## adsorbate-free Co(0001), reaction OMe* → H2C=O* + H* (ligand's decomposition on a metal; following MeOH → OMe* + H), 0.84 nm² cell
r2SCAN+rVV10 results
transition-state interatomic distance of the C–H bond broken in the reaction: 1.59 Å
lower limit of the transition-state imaginary frequency: 954 1/cm

## zirconium substituted for aluminum at the (101)[010] symmetrical tilt grain boundary in theta-CuAl2, substituting on the most compressed Al site, one solute atom per 0.92 nm²
r2SCAN results
remark: not checked against measurements; a lower structure of the clean boundary exists
segregation energy relative to a substitutional site in bulk CuAl2 (negative = favorable segregation): 0.99 eV

## loss of one H atom from adsorbed NH3 to the Mo(321) surface, leaving NH2* and H*, at a chlorine precoverage of 7.2 atoms per nm², 1.11 nm² cell
r2SCAN+rVV10//rev-vdW-DF2 results
remark: not checked against measurements
ΔE_rxn (species adsorbed separately): -0.83 eV

## gas-phase oxidative addition RhCp + SiHCl3 → RhH(SiCl3)Cp
ωB97X-D3(BJ) results
remark: an atom bridges the metal and another atom in the product
molar reaction entropy ΔrS at T = 298 K and p = 1 bar: -169.9 J/(mol K)
zero-point vibrational energy contribution to the heat of reaction: 5.0 kJ mol⁻¹

## gaseous Ta(NH2)4, name: tetraamidotantalum
G0W0@ωB97X-D3(BJ)//ωB97X-D3(BJ) results
remark: not checked against measurements
BE of occupied level 7 (levels counted from the highest, degeneracies grouped): 13.6 eV
BE of occupied level 8 (levels counted from the highest, degeneracies grouped): 15.7 eV
BE of occupied level 9 (levels counted from the highest, degeneracies grouped): 15.9 eV
BE of occupied level 10 (levels counted from the highest, degeneracies grouped): 25.4 eV

## gas-phase dissociation W(O)Et4⁻ → WEt4 + O⁻
ωB97M-V//ωB97X-D3(BJ) results
remark: not checked against measurements
E_diss at 0 K: 6.79 eV

## beta-trisilicon tetranitride (space group P63/m, No. 176), Zn(Si) center, neutral, 2 unpaired electrons, 1e20 defects/cm³, averaged over directions
HSE06 (partly with r2SCAN force constants) + T-matrix and Boltzmann transport results
remark: the same calculation in r2SCAN missed its lab check; leaves out scattering by the defect's spin or reorientation; may not be converged in the phonon mesh; this method makes the pure crystal's conductivity far too high; the force constants are rough
phonon thermal conductivity at 300 K with the defect's mass mismatch but unchanged force constants: 133 W/mK
LTC at 300 K with the defect modelled solely by changes in interatomic force constants: 83.3 W/mK

## fluorinated wurtzite ZnO(10-10), with 11.9 F per nm², ligand transfer F* + WCl6 → Cl* + WFCl5, which hands Cl to a top Zn atom (originally bonded to 4 F and 1 O), 1.34 nm² cell
r2SCAN+rVV10 results
remark: this method missed its lab check on barriers; the surface is metastable, as it has a lower form
ΔE‡ relative to the adsorbed state: 0.56 eV
energy of the TS referenced to the separated reactants: -0.07 eV
reverse activation barrier relative to the adsorbed products: 0.97 eV
max_(i<j) (Ej − Ei) along the reaction path, including desorption: 0.56 eV